We ran r2SCAN+U on Na$_3$FeOCl$_4$ (P2$_1$/m) and found that its volume is 22 Å³/atom.
When sulvanite-type Cu$_3$VSe$_4$ is calculated with r2SCAN+rVV10, the energy of formation is -0.5 eV/atom.
We ran r2SCAN on Cs$_2$InSbI$_6$ (Fm$\bar{3}$m) and found that its density is 4.38 g/cm³, its energy above competing phases is 62 meV/atom and its cohesive energy is 2.39 eV/atom.
We ran r2SCAN on Sr2NiNbO6 (P4/m) (remark: the magnetic order is undecided) and found that its largest atomic moment is 1.04 μB, its magnetisation is 0.00 T, its size of the spin polarisation at Fermi level is 0.0 % and its lead of parallel spins over the best other order is -2 meV per magnetic atom.
When BaCo$_2$O$_3$ (Imm2) is calculated with harmonic phonons (r2SCAN+U, with PBE+U's Born charges), the lowest optical phonon at Γ (negative if imaginary) by r2SCAN+U is 93 cm⁻¹, the highest phonon at Γ without the LO shift by r2SCAN+U is 538 cm⁻¹, the lowest phonon among the waves that double the cell (negative if imaginary) by r2SCAN+U is 62 cm⁻¹, the most imaginary phonon (negative, or 0 if there is none) by r2SCAN+U is 0 cm⁻¹, the top of the phonon spectrum by r2SCAN+U is 599 cm⁻¹ and the mean phonon frequency by r2SCAN+U is 265 cm⁻¹.
When Cs$_6$PdPt$_2$ (Cmcm) is calculated with PBE, the net moment is 0.0 μB/atom.
When Bi$_2$Si$_2$O$_7$ (C2/m) is calculated with r2SCAN, the energy of formation is -2.2 eV/atom.
When AlFe₂IrNi (I4mm) is calculated with r2SCAN, the largest atomic moment is 3.16 μB, the magnetisation is 1.31 T, the size of the spin polarisation at Fermi level is 67 % and the lead of parallel spins over the best other order is 7 meV per magnetic atom.